Simulation summary

rev-vdW-DF2 run on Si2H6(ads) → SiH3SiH2(ads) + H(ads) on Si-terminated tetragonal WSi2(112), CH3-precovered at 4.8 nm⁻², 1.24 nm² cell finished: breaking Si-H bond distance at the TS = 1.57 Å, absolute value of the transition-state imaginary frequency, frozen slab = 39 cm^-1, q_ads(TS), net Bader charge = -0.01 e, zero-point energy contribution to the forward activation barrier = -0.01 eV
rev-vdW-DF2 run on SiHCl3(ads) → SiCl3(ads) + H(ads) on C54 TiSi2(111) (Si termination, CH3 precoverage 8.8 nm⁻²), 1.36 nm² cell (remark: the barrier may be too high, as the path starts above the reactants' lowest state; the surface itself rearranges; the layer rearranges into a higher form than its reference, and a lower one may exist; may include a further rebuilding of the surface; a lower path, on which other bonds change too, may exist; the barrier may be too low, as DFT didn't follow the whole path) finished: breaking Si-H bond distance at the TS = 2.28 Å, absolute value of the transition-state imaginary frequency, frozen slab = 541 cm^-1, q_ads(TS), net Bader charge = -0.81 e, zero-point energy contribution to the forward activation barrier = -0.11 eV